We ran HSE06 hybrid DFT on a near-interface As dangling bond back-bonded to one Al, one Ga and one In in Al2O3/As-terminated In0.5Ga0.5As(001) (top interface Al2O3/In0.5Ga0.5As(001) with As termination, no. 1, 1.1 Å on the In0.5Ga0.5As side) (remark: one site in one model; one charge is only metastable; this method failed its lab check on Si and SiC) and found that its transition level above valence band of In0.5Ga0.5As (+1/0) is 0.56 eV and its transition level above valence band of In0.5Ga0.5As (0/-1) is 0.62 eV.